Q: What does r2SCAN+rVV10 give for the Li-Ba-Sr-Pt compound LiBaSrPt<sub>3</sub> in R3m?
A: The magnetic moment per atom is 0.0 Bohr magnetons per atom.

Task: estimate the r²SCAN result for CaMgCu<sub>2</sub>As<sub>2</sub> (calcium magnesium copper arsenide) in P2<sub>1</sub>/m.
Answer: magnetic moment per atom 0.0 Bohr magnetons per atom

Task: estimate the PBE result for SrPtGe3 in I4mm.
Answer: magnetic moment per atom 0.0 Bohr magnetons per atom

In the lab, Eu3SiO5 (P4/ncc) shows a saturation moment per atom of 2.23 μB (0 K).
Q: What does r²SCAN give for Eu<sub>3</sub>SiO<sub>5</sub> in I4/mcm?
A: The magnetic moment per atom is 2.3 Bohr magnetons per atom.

Q: What does r2SCAN+rVV10 give for AgAuCl<sub>2</sub> (silver gold chloride) in P4<sub>1</sub>22?
A: The magnetic moment per atom is 0.0 Bohr magnetons per atom.

Task: estimate the r2SCAN+U result for Na<sub>3</sub>Ni<sub>3</sub>PtO<sub>8</sub> (sodium nickel platinum oxide) in R-3 (remark: the magnetic order is undecided).
Answer: magnetic moment per atom 0.2 Bohr magnetons per atom

Q: What does r²SCAN give for CsK<sub>2</sub>Sc(PO<sub>4</sub>)<sub>2</sub> in P-3m1?
A: The magnetic moment per atom is 0.0 Bohr magnetons per atom.

Q: What does r²SCAN give for the Th-Pa-Ru compound Th<sub>4</sub>Pa<sub>3</sub>Ru<sub>3</sub> in Pnma?
A: The magnetic moment per atom is 0.0 Bohr magnetons per atom.

Q: What does r²SCAN give for ThPb in I41/amd?
A: The magnetic moment per atom is 0.0 Bohr magnetons per atom.

Q: What does r²SCAN give for Eu(OH)<sub>2</sub>·H<sub>2</sub>O in Pmc2<sub>1</sub> (remark: the magnetic order is undecided)?
A: The magnetic moment per atom is 0.9 Bohr magnetons per atom.

Q: What does r²SCAN give for Ba<sub>4</sub>Sr<sub>2</sub>Ta<sub>2</sub>O<sub>11</sub> (barium strontium tantalum oxide) in Cm?
A: The magnetic moment per atom is 0.0 Bohr magnetons per atom.

Task: estimate the PBEsol result for the Ti-Co-Be compound TiCo<sub>2</sub>Be in Fm-3m.
Answer: magnetic moment per atom 0.0 Bohr magnetons per atom

Q: What does r²SCAN give for Mn<sub>7</sub>O<sub>8</sub>(AsO<sub>4</sub>) in F-43m?
A: The magnetic moment per atom is 1.5 Bohr magnetons per atom.

Task: estimate the r²SCAN result for Ba<sub>2</sub>MgB<sub>6</sub>O<sub>12</sub> in R-3.
Answer: magnetic moment per atom 0.0 Bohr magnetons per atom

Task: estimate the PBE result for LuNbCo<sub>2</sub>Sb<sub>2</sub> (lutetium niobium cobalt antimonide) in I-42d.
Answer: magnetic moment per atom 0.0 Bohr magnetons per atom

Task: estimate the r2SCAN+rVV10 result for Cd2AsP3 in Pc.
Answer: magnetic moment per atom 0.0 Bohr magnetons per atom

Q: What does r2SCAN+rVV10 give for RbBiTi2O6 in I4mm?
A: The magnetic moment per atom is 0.0 Bohr magnetons per atom.

Task: estimate the PBE result for Na<sub>3</sub>CrO<sub>4</sub> (sodium chromium oxide) in Pmn2<sub>1</sub>.
Answer: magnetic moment per atom 0.1 Bohr magnetons per atom

Q: What does r2SCAN+rVV10 give for Ba<sub>2</sub>Mn<sub>3</sub>As<sub>3</sub>F in P4/mmm?
A: The magnetic moment per atom is 0.0 Bohr magnetons per atom.

Q: What does r²SCAN give for the U-Ga-Al compound UGaAl in P6/mmm?
A: The magnetic moment per atom is 0.0 Bohr magnetons per atom.

Task: estimate the rev-vdW-DF2 result for PtS-type platinum(II) oxide.
Answer: magnetic moment per atom 0.0 Bohr magnetons per atom

Q: What does r2SCANh give for K<sub>2</sub>CdGeO<sub>4</sub> in I-4?
A: The magnetic moment per atom is 0.0 Bohr magnetons per atom.

Task: estimate the r2SCAN+U result for Er<sub>2</sub>Cr<sub>4</sub>O<sub>15</sub> (erbium chromium oxide) in P-3 (remark: 4f moments left out).
Answer: magnetic moment per atom 0.0 Bohr magnetons per atom

Q: What does r²SCAN give for ScPdCuSi<sub>2</sub> (scandium palladium copper silicide) in I-4m2?
A: The magnetic moment per atom is 0.0 Bohr magnetons per atom.

Task: estimate the r²SCAN result for the Fe-Co compound Fe<sub>2</sub>Co<sub>3</sub> in R-3m.
Answer: magnetic moment per atom 2.3 Bohr magnetons per atom

Task: estimate the PBE result for Na<sub>2</sub>TiTeO<sub>6</sub> in R3.
Answer: magnetic moment per atom 0.0 Bohr magnetons per atom

Q: What does r²SCAN give for YBi3 in P63/mmc?
A: The magnetic moment per atom is 0.0 Bohr magnetons per atom.

Task: estimate the r2SCAN+rVV10 result for CaLa<sub>2</sub>Se<sub>4</sub> (calcium lanthanum selenide) in I-42d.
Answer: magnetic moment per atom 0.0 Bohr magnetons per atom

Task: estimate the r²SCAN result for CsAu (cesium auride) in P2<sub>1</sub>3.
Answer: magnetic moment per atom 0.0 Bohr magnetons per atom

Task: estimate the r²SCAN result for the Ir-Be compound IrBe<sub>2</sub> in P-62m.
Answer: magnetic moment per atom 0.0 Bohr magnetons per atom

Q: What does r2SCAN+rVV10 give for MnAsO<sub>4</sub>·H<sub>2</sub>O in C2/c?
A: The magnetic moment per atom is 0.0 Bohr magnetons per atom.

Task: estimate the r²SCAN result for NaCrHfTe<sub>4</sub> (sodium chromium hafnium telluride) in Cm.
Answer: magnetic moment per atom 0.0 Bohr magnetons per atom